AgAu4 (110) surface [C2/m, No. 12], 3.4 Å slab by DFT-r2SCAN (remark: doubtful) → work function 5.02 eV
Al4Ir3Pt (110) surface [P4/mmm, No. 123], 4.1 Å slab by HISS (remark: doubtful) → work function 5.01 eV